First-principles data

## polar orthorhombic (Pca21) Hf0.5Zr0.5O2 with Al on 6.25% of the cation sites, Ga on 6.25% of the cation sites and compensating vacancies on 3.12% of the O sites, stress-free, one quasi-random Hf14Zr14Al2Ga2O62 cell, lowest unconstrained path found for polarization reversal in 32 formula units
r2SCAN results
remark: not checked against measurements; the polar phase is strongly distorted
barrier height for polarization switching: 81.5 meV per formula unit

## Y-substituted wurtzite GaN (16.7% cation-site substitution), ε = -2% (biaxial), (0001) film, Ga$_{40}$Y$_8$N$_{48}$ SQS supercell, collective wurtzite-to-wurtzite inversion via the layered-hexagonal geometry
LDA results
remark: not checked against measurements
barrier height for polarization switching: 527.3 meV per formula unit
energy offset of the reversed-polarization state from the starting state, without dopant migration: 4.3 meV per formula unit

## polar orthorhombic (space group No. 29) Hf$_{0.5}$Zr$_{0.5}$O$_2$ with Sn on 6.25% of cation sites and uncompensated V_O on 1.56% of the O sublattice, fully relaxed, one Hf$_{15}$Zr$_{15}$Sn$_2$O$_{63}$ SQS, uniform switching through the tetragonal P4_2/nmc structure
r2SCAN+rVV10 results
remark: not checked against measurements
barrier height for polarization switching: 55.7 meV per formula unit
energy offset of the reversed-polarization state from the starting state, without dopant migration: 30.4 meV per formula unit
half the switched polarization along c: 48.4 μC cm⁻²

## vacancy-compensated La-doped Pca2₁ Hf$_{0.5}$Zr$_{0.5}$O$_2$, La on 6.25% of cation sites and vacancies on 1.56% of O sites, (111) film, in-plane biaxial strain +1%, a single quasi-random Hf$_{15}$Zr$_{15}$La$_2$O$_{63}$ configuration, best (lowest) unconstrained path found for reversing P in 32 f.u.
LDA results
remark: not checked against measurements; may be too low
barrier height for polarization switching: 26.6 meV per formula unit

## vacancy-compensated Sr-doped Pca2₁ HfO$_2$, Sr on 3.12% of cation sites and vacancies on 1.56% of O sites, ε = -2% (biaxial), (111) film, Hf$_{31}$SrO$_{63}$ SQS supercell, uniform P reversal, oxygen moving across the cation planes via a Pbcm structure
r2SCAN+rVV10 results
remark: not checked against measurements
barrier height for polarization switching: 144.0 meV per formula unit
energy offset of the reversed-polarization state from the starting state, without dopant migration: -1.7 meV per formula unit
half the switched polarization along c: 63.8 μC cm⁻²
spontaneous polarisation normal to the film surface, P$_s$,⊥: 38.0 μC cm⁻²

## La-substituted wurtzite Al$_{0.83}$Sc$_{0.17}$N (2.08% cation-site substitution), stress-free, single Al$_{39}$Sc$_8$LaN$_{48}$ special quasirandom structure, lowest-barrier path found without constraints for polarization reversal in 48 formula units
LDA results
remark: not checked against measurements
barrier height for polarization switching: 74.5 meV per formula unit

## vacancy-compensated Zn-doped Pca2₁ Hf$_{0.5}$Zr$_{0.5}$O$_2$, Zn on 3.12% of cation sites and vacancies on 1.56% of O sites, fully relaxed, one Zr$_{16}$Hf$_{15}$ZnO$_{63}$ SQS, uniform switching through the tetragonal P4_2/nmc structure
r2SCAN results
remark: not checked against measurements
barrier height for polarization switching: 45.9 meV per formula unit
energy offset of the reversed-polarization state from the starting state, without dopant migration: 10.3 meV per formula unit
half the switched polarization along c: 47.7 μC cm⁻²

## Lu-substituted wurtzite Al$_{0.67}$Sc$_{0.33}$N (4.17% cation-site substitution), σ = 0, Al$_{30}$Sc$_{16}$Lu$_2$N$_{48}$ SQS (one configuration), homogeneous P reversal, wurtzite → h-BN-like → inverted wurtzite
LDA results
remark: not checked against measurements
barrier height for polarization switching: 43.9 meV per formula unit
energy offset of the reversed-polarization state from the starting state, without dopant migration: 1.3 meV per formula unit
half the switched polarization along c: 103.2 μC cm⁻²

## vacancy-compensated Gd-doped Pca2₁ Hf$_{0.5}$Zr$_{0.5}$O$_2$, Gd on 6.25% of cation sites and vacancies on 1.56% of O sites, ε = -3% (biaxial), (111) film, Hf$_{15}$Zr$_{15}$Gd$_2$O$_{63}$ SQS supercell, uniform P reversal, oxygen moving across the cation planes via a Pbcm structure
PBEsol results
remark: not checked against measurements
barrier height for polarization switching: 113.3 meV per formula unit
energy offset of the reversed-polarization state from the starting state, without dopant migration: 11.3 meV per formula unit
half the switched polarization along c: 62.6 μC cm⁻²

## polar orthorhombic (Pca21) ZrO$_2$, (001)-oriented film under +3% epitaxial (biaxial) strain, coherent switching by the shift-across (SA) path through Pbcm
r2SCAN+rVV10 results
remark: not checked against measurements
barrier height for polarization switching: 143.6 meV per formula unit
half the switched polarization along c: 73.0 μC cm⁻²

## polar orthorhombic (Pca21) Hf0.5Zr0.5O2 with Al on 3.12% of the cation sites and Ta on 3.12% of the cation sites, stress-free, one quasi-random Hf15Zr15AlTaO64 cell, lowest unconstrained path found for polarization reversal in 32 formula units
r2SCAN+rVV10 results
remark: not checked against measurements
barrier height for polarization switching: 40.6 meV per formula unit

## vacancy-compensated Mg-doped Pca2₁ ZrO$_2$, Mg on 3.12% of cation sites and vacancies on 1.56% of O sites, ε = -1% (biaxial), (001) film, Zr$_{31}$MgO$_{63}$ SQS supercell, uniform P reversal, oxygen moving across the cation planes via a Pbcm structure
PBEsol results
remark: not checked against measurements
barrier height for polarization switching: 128.7 meV per formula unit
energy offset of the reversed-polarization state from the starting state, without dopant migration: 0.0 meV per formula unit
half the switched polarization along c: 64.7 μC cm⁻²

## polar orthorhombic (Pca21) HfO2 with La on 12.5% of the cation sites and F on 6.25% of the anion sites, stress-free, one quasi-random Hf28La4O60F4 cell, uniform polarization reversal with the polar and spacer layers swapping roles
LDA results
remark: not checked against measurements; the band's highest image may be no saddle; another path to the same state is lower
barrier height for polarization switching: 136.6 meV per formula unit

## wurtzite AlN alloyed with Zn and Zr at 12.5% and 12.5% of the cation sites, respectively, σ = 0, Al$_{36}$Zn$_6$Zr$_6$N$_{48}$ SQS (one configuration), homogeneous P reversal, wurtzite → h-BN-like → inverted wurtzite
HSE06 on r2SCAN+rVV10 geometries results
remark: not checked against measurements
barrier height for polarization switching: 165.5 meV per formula unit

## cerium-doped Hf$_{0.5}$Zr$_{0.5}$O$_2$ in the polar Pca2_1 phase, Ce on 6.25% of cation sites, (111) film, in-plane biaxial strain -1%, a single quasi-random Hf$_{15}$Zr$_{15}$Ce$_2$O$_{64}$ configuration, best (lowest) unconstrained path found for reversing P in 32 f.u.
r2SCAN+rVV10 results
remark: not checked against measurements
barrier height for polarization switching: 41.8 meV per formula unit

## wurtzite Al0.75Sc0.25N with Zn on 8.33% of the cation sites and O on 8.33% of the anion sites, stress-free, one quasi-random Al32Sc12Zn4N44O4 cell, uniform polarization reversal through the layered hexagonal structure
r2SCAN+rVV10 results
remark: not checked against measurements
barrier height for polarization switching: 134.4 meV per formula unit
energy offset of the reversed-polarization state from the starting state, without dopant migration: 24.8 meV per formula unit